rev-vdW-DF2 predicts that the reaction Ir(EtCp)(chd)* → Ir(chd)* + (EtCp)* on Ir(211) precovered with 5.5 H per nm² (1.82 nm² cell, chd: 1,3-cyclohexadiene) has a d(Ir–C) at the transition state for the bond being cleaved of 2.72 Å, a magnitude of the imaginary vibrational wavenumber at the saddle point, slab kept rigid of 180 cm⁻¹, a Bader charge on the adsorbate in the transition state (net) of -0.07 e and an E_ZPE(TS) − E_ZPE(IS) of -0.04 eV.

ωB97M-V with measured sublimation enthalpies and rev-vdW-DF2's formation energy of the solid gives the reaction 5 TiCpCl3(g) + 27 SiHCl3(g) → Ti5Si3(s) + 24 SiCl4(g) + 5 CpH(g) + 11 H2(g) (remark: this method missed its lab check) an enthalpy of reaction at 298 K of 1.95 eV.

r²SCAN on HSE06 geometries gives a rhenium substitutional on aluminum in α-aluminum(III) oxide (charge -1, spin 1/2, about C1 symmetry, nucleus: O with 3 Al at 1.81 to 1.93 Å and 1 Re at 2.09 Å, 2.09 Å from the atom with the most spin) (remark: in a test radical the isotropic part was over 25% off the all-electron value) a Fermi contact hyperfine coupling a_iso of ¹⁷O of -7.15 MHz and an electron–nuclear dipolar coupling constant T for ¹⁷O (A∥ = A_iso + 2T) of -5.58 MHz.

HSE06 hybrid DFT gives a lanthanum substitutional on hafnium neighboring a fluorine substitutional on oxygen in monoclinic hafnium(IV) oxide in #14 (charge +1, spin 1/2, on the O site with 3 Hf at a mean 2.08 Å, about C1 symmetry, nucleus: Hf with 7 O at 2.02 to 2.46 Å, 2.04 Å from the atom with the most spin) a Voronoi atomic spin population ρ of -0.014 electrons, a s-projected spin magnetization within the atom's PAW sphere of -0.001 electrons, a Np↑ − Np↓ in the atom's PAW sphere of -0.001 electrons and an integrated d spin density inside the atomic PAW sphere of -0.013 electrons.

r2SCAN meta-GGA predicts that an O atom (bonded to 1 In and 2 Zn; 2.48 Å from the defect) at an O vacancy (charge +2; the missing O was bonded to 2 In and 2 Zn; nearest metals Zn at 2.3 Å, In at 2.3 Å, In at 2.4 Å, Zn at 2.9 Å and Zn at 3.2 Å) in a-In–Ga–Zn–O with cation ratio In:Ga:Zn = 1:1:2 (remark: not checked against measurements; a learned potential made the glass; includes a lasting rearrangement of the glass; without the cell's charged background, about 0.2 eV higher per unit of positive charge; with the core hole its sign may differ) has an O 1s binding energy shift without final-state effects, relative to the O average in the defect-free film of -0.16 eV and an initial-state contribution to the O 1s binding energy shift, referenced to the same atom with no defect present of 0.39 eV.

r2SCAN meta-GGA gives interstitial bromine in scandium trialuminide in #221 (lowest-energy site, kick-out configuration with Br on the Al site, Br coordinated by 9 Al and 4 Sc, host Al displaced from lattice sites, Br from HBr releasing H2) (remark: not checked against measurements) a dissolution energy neglecting zero-point vibrations of 4.77 eV and a ZPE-corrected solution energy of 4.76 eV.

RPBE on rescaled r²SCAN geometries predicts that I bound to the Rh vacancy in rhodium aluminide in #221 (I with 8 Al and 6 Rh neighbors) (remark: not checked against measurements; the small cell strains the interstitial, raising its energy) has an interstitial I–vacancy binding energy without zero-point correction (positive = attractive) of 5.75 eV and an Eb(I–vacancy) for interstitial I (positive = bound, incl. r²SCAN ZPE) of 5.77 eV.

r2SCAN meta-GGA gives a Ga atom (bonded to 4 O; 3.81 Å from the defect) at an O vacancy (charge +2; the missing O was bonded to 1 Ga and 2 Zn; nearest metals Zn at 2.1 Å, Zn at 2.1 Å, Ga at 2.5 Å, Zn at 2.9 Å and Zn at 3.3 Å) in amorphous Ga-Zn mixed oxide with a molar Ga-to-Zn ratio of 1:2 (remark: such values missed their lab check; a learned potential made the glass; includes a lasting rearrangement of the glass) a ⁷¹Ga QCC (C_Q) of 10.8 MHz and an electric field gradient asymmetry parameter of 0.53.

r²SCAN on PBEsol geometries gives randomly placed S atoms on Ru sites in Ru in P63/mmc (3.1 per 100 lattice sites) an electronic density of states at the Fermi energy, N(EF) of 0.79 states/(eV atom).

HSE06 hybrid DFT predicts that an yttrium substitutional on aluminum neighboring a boron substitutional on aluminum in aluminium nitride (ground-state structure at each charge state q) (remark: it may have changed its form; not checked against measurements) has a thermodynamic transition level ε(+1/0) relative to the valence band maximum under -2% biaxial strain in the (001) plane of 0.937 eV.

HSE06 hybrid DFT predicts that Fe on Zr's site in monoclinic ZrO2 in P21/c (charge -2, spin 2, about C1 symmetry, nucleus: Zr with 7 O at 1.96 to 2.34 Å, 3.87 Å from the atom with the most spin) has a Voronoi atomic spin population ρ of 0.005 electrons, a s-projected spin magnetization within the atom's PAW sphere of 0.001 electrons and an integrated d spin density inside the atomic PAW sphere of 0.004 electrons.

HSE06 on r²SCAN geometries predicts that an O atom (bonded to 3 Ga at 1.79 to 2.08 Å) in amorphous In-Ga mixed oxide with a molar In-to-Ga ratio of 1:2 (defect-free, melt-quenched sample 4) (remark: such values missed their lab check; a learned potential made the glass) has an electric quadrupole coupling constant C_Q of the O-17 nucleus of 4.87 MHz.

LAK on r²SCAN geometries gives an In atom (bonded to 6 O; 3.65 Å from the defect) at an O vacancy holding one H (charge -1; as H on metal; the missing O was bonded to 1 In and 2 Ga; nearest metals Ga at 1.7 Å, In at 1.8 Å, Ga at 2.1 Å, Ga at 3.0 Å and Ga at 3.5 Å) in a-In–Ga–Zn–O with cation ratio In:Ga:Zn = 2:3:1 (remark: such values missed their lab check, which had only other elements; a learned potential made the glass; the structure isn't a minimum in HSE06; metals trap two of the electrons, and in HSE06 such forms are almost never as stable as charge +1; includes a lasting rearrangement of the glass) a ¹¹⁵In quadrupolar coupling constant C_Q of 204 MHz.

GGA-PBEsol predicts that the band of the bend of OH bonded to Si (mixed with the motion of the slab's own bonds; one mode per cell) at the reacting site after the step O-SiMe3* + SiH2Cl2 → O-SiH2Cl* + SiMe3Cl (earlier: SiMe3(NMe2) binds at O-H and loses NMe2 as HNMe2) on α-cristobalite SiO2(101) with 4.9 single silanols per nm² (1.6 nm² cell) (remark: such values missed their lab check in r2SCAN+rVV10; the product may have lower forms; less sure, as it couples to atoms that were held) has a vibrational frequency in the harmonic approximation of 830 cm⁻¹.

ωB97X-D3(BJ) gives gaseous Ga(CH3)2(OH) a total dipole moment of 1.94 D.

r²SCAN+rVV10 on r²SCAN geometries gives one impact of a neutral 5 eV F atom on Si(100)-(2×1), with one F on each dimer atom (incident along the normal, aimed at a point 0.1 Å from the highest Si atom, on a line that passes 0.59 Å from F 1.5 Å above the top and 0.10 Å from Si at the top, slab at 0 K, at the moment of the greatest force on the projectile) (remark: not checked against measurements; one trajectory, not a mean) a P.E. w.r.t. the resting slab and a non-interacting projectile of 0.06 eV.